Calculated properties

crystal; system; theory; remark; result
Ru(chd)(CO)3 adsorbed on Ru(10-15); chd: 1,3-cyclohexadiene; detailed balance with unit sticking on r2SCAN+rVV10//rev-vdW-DF2; "the same calculation in rev-vdW-DF2 missed its lab check on binding energies; some starts fell apart, so it may be short-lived"; "lg(k_des/s⁻¹) at T = 200 °C -29.6; lg(k_des/s⁻¹) at T = 300 °C -20.7; lg(k_des/s⁻¹) at T = 400 °C -14.6"
silicon (Si); Sn–C defect pair (Sn_{Si}–C_{i}), charge -1, spin 1/2, about Cs symmetry, nucleus: Si with 3 Si at 2.34 to 2.37 Å and 1 Sn at 2.63 Å, 5.78 Å from the atom with the most spin; HSE06 hybrid DFT; "probably depends on the cell's size; the isotropic part lacks core polarization"; "²⁹Si HFC Axx (principal value of smallest magnitude) -85.5 MHz; median-magnitude eigenvalue of A(²⁹Si) -85.9 MHz; silicon-29 hyperfine interaction along the principal axis of strongest coupling -104 MHz"
one Mn atom on free-standing pristine monolayer 1H-NbS2; where it lands; rev-vdW-DF2; -; "Mn Bader charge 0.93 e; Hirshfeld spin moment of Mn 3.64 μ_B; total magnetisation 4.5 μ_B; shortest Mn–S interatomic distance 2.20 Å; shortest Mn–Nb interatomic distance 3.00 Å"
gaseous Pt(CH3)3Cp; -; PBE0-D3(BJ); -; "molecular dipole moment 1.58 D; E_HOMO -6.34 eV; calculated HOMO/LUMO gap, ΔE(H-L) 6.05 eV; zero-point energy, E_ZPE 511.5 kJ/mol; standard molar entropy at 298 K 459 J/(mol K)"
gaseous WCpH⁻; doublet, anion of: (cyclopentadienyl)hydridotungsten; r2SCAN-D4//ωB97X-D3(BJ); -; electronic energy of the S = 3/2 state relative to the S = 1/2 state 0.14 eV
OSG (SiCOH) with one methyl group per Si atom (modeled as Si22C22O33H66); reaction Si-O + HF → Si-F + H-O of one molecule with one Si-O bond, one bond chosen as representative, 1.63 Å long, coordination 3 O + 1 C at the attacked Si and 2 Si at the leaving O, angle at that O 148°; transition-state theory on r2SCAN+rVV10; "not checked against measurements; the glass is a bond-switching model; may be several orders of magnitude too high; a higher saddle may lie on the way; no tunnelling or back reaction"; "common logarithm of the rate constant in s⁻¹ at T = 25 °C, given a molecule neighboring the bond -8.8; log₁₀ of the pseudo-first-order rate constant per bond in s⁻¹, in equilibrium with gas at 1 bar and 25 °C -9.5"
beta-gallium oxide; substitutional Ni on the Ga site (NiGa), octahedral Ga site, charge -1, 2 unpaired electrons, no free-carrier scattering, 1e20 defects/cm³, averaged over directions; PBEsol (partly with r2SCAN force constants) + T-matrix and Boltzmann transport; "the same calculation in r2SCAN missed its lab check on dopants that give free carriers; the defect's scattering is probably a little low; leaves out scattering by the defect's spin or reorientation"; phonon thermal conductivity at room temperature with defect-induced force-constant changes but no mass difference 16.5 W/mK
isolated Bi atom on substrate-free 1H-WSe2 single layer with two side-by-side through-thickness Se divacancies; -; r2SCAN+rVV10; this method missed its lab check; "depth of the deepest binding site below the free-atom energy (positive if bound) 2.80 eV; transition-state energy for penetration relative to the free atom -0.55 eV; adsorption energy at the most stable site relative to bulk Bi, negative if more stable than the bulk -0.26 eV; transition-state energy for passing through the sheet, relative to bulk Bi 1.99 eV; energy of the lowest-energy site referenced to the adatom on the pristine sheet -2.52 eV; saddle-point energy for permeation through the sheet, relative to an adatom on the pristine sheet -0.26 eV"
reactant complex of the gas-phase protolysis Ir(MeCp)(cod) + HI → Ir(cod)I + MeCpH; "singlet; MeCpH: 1-methylcyclopentadiene, cod: 1,5-cyclooctadiene"; r2SCAN-D4//ωB97X-D3(BJ); not checked against measurements; H(298 K) − ΣH(free reactants, 298 K) -31.0 kJ/mol
the Al vacancy on Al-terminated I4/mmm Al4Ca(112); ideal cut, lowest-energy termination; RPBE; the same calculation in r2SCAN missed its lab check on pure metals' adatoms; "Em (∥ [-110]) 0.84 eV; activation energy Q for [-110] diffusion, formation plus migration, at exact stoichiometry and 300 °C 1.64 eV"
HfO2 (polar orthorhombic Pca2₁) doped with In on 6.25% of the cation sublattice and charge-balanced by vacancies on 1.56% of O sites; coherently strained (111) film, -2% biaxial, disorder represented by one Hf30In2O63 quasirandom cell, single ferroelectric domain, 1-axis long, 3-axis parallel to the fluorite-referenced polarization; r2SCAN+rVV10; not checked against measurements; "elastic stiffness coefficient c44 (Voigt notation) 94 GPa; elastic stiffness coefficient c55 (Voigt notation) 97 GPa; elastic stiffness coefficient c66 (Voigt notation) 132 GPa"
F_O defect in melt-quenched amorphous InGaZnO4 (quench rate: 270 K/ps); nearest neighbors of the original O atom: Ga (1.90 Å), Zn (1.98 Å), Zn (2.05 Å), In (2.19 Å); HSE06 (relaxed in HSE06); "a learned potential made the glass; not checked against measurements; one site in one model"; reaction energy for filling the oxygen vacancy with ½F2 (charge state 0 → +1, Fermi level at the CBM, negative if favorable) -4.92 eV